DFT results

[r²SCAN] Si5C [P-6m2], point defect V_Si^{0} (site 1 of 5), 36-atom supercell: mean radial displacement of the defect's first coordination shell (positive outward) = 0.453 Å, maximum displacement of a host atom from its unrelaxed position = 0.761 Å
[rev-vdW-DF2] GeBiSbTe4 [R3m], point defect V_Sb^{0}, 28-atom supercell: mean radial displacement of the defect's first coordination shell (positive outward) = -0.030 Å, maximum displacement of a host atom from its unrelaxed position = 0.243 Å
[rev-vdW-DF2] ordered W0.25Mo0.75Se0.5Te1.5 [P3m1], point defect V_Mo^{0} (site 1 of 3), 36-atom supercell: mean radial displacement of the defect's first coordination shell (positive outward) = -0.088 Å, maximum displacement of a host atom from its unrelaxed position = 0.108 Å
[PBEsol] spinel cadmium indate [Fd-3m], point defect V_O^{0}, 28-atom supercell: mean radial displacement of the defect's first coordination shell (positive outward) = -0.083 Å, maximum displacement of a host atom from its unrelaxed position = 0.338 Å
[PBEsol] FeCoNi [I4mm], neutral Co-on-Fe antisite, 27-atom cell: mean radial displacement of the defect's first coordination shell (positive outward) = -0.012 Å, maximum displacement of a host atom from its unrelaxed position = 0.027 Å
[PBEsol] ordered Mg0.2Zn0.8O [R3m], point defect V_Zn^{0} (site 2 of 4), 30-atom supercell: mean radial displacement of the defect's first coordination shell (positive outward) = 0.222 Å, maximum displacement of a host atom from its unrelaxed position = 0.247 Å
[PBEsol] TaNb2N3 [Amm2], point defect V_N^{0} (next to 2 Nb and 4 Ta), 30-atom supercell: mean radial displacement of the defect's first coordination shell (positive outward) = 0.012 Å, maximum displacement of a host atom from its unrelaxed position = 0.017 Å
[PBE] W2GeSi3 [Amm2], neutral Si vacancy (next to 3 Ge, 2 Si and 5 W), 36-atom cell: mean radial displacement of the defect's first coordination shell (positive outward) = -0.035 Å, maximum displacement of a host atom from its unrelaxed position = 0.198 Å
[rev-vdW-DF2] PtNiTe2 [R3m], point defect V_Te^{0} (next to 3 Ni), biaxially strained by +1.5% in the (0001) plane, cell of 28 atoms: mean radial displacement of the defect's first coordination shell (positive outward) = -0.020 Å, maximum displacement of a host atom from its unrelaxed position = 0.583 Å
[PBE] ordered Ba0.5Sr0.5PtSb3 [C2], point defect V_Sb^{0} (site 2 of 3), 30-atom supercell: mean radial displacement of the defect's first coordination shell (positive outward) = -0.021 Å, maximum displacement of a host atom from its unrelaxed position = 0.328 Å
[PBEsol] ordered Ga0.75Al0.25N [P-43m], point defect V_Al^{0}, 32-atom supercell: mean radial displacement of the defect's first coordination shell (positive outward) = 0.227 Å, maximum displacement of a host atom from its unrelaxed position = 0.227 Å
[PBEsol] ordered Cs0.5Rb0.5O [Imm2], point defect V_Rb^{0}, 32-atom supercell: mean radial displacement of the defect's first coordination shell (positive outward) = 0.279 Å, maximum displacement of a host atom from its unrelaxed position = 0.348 Å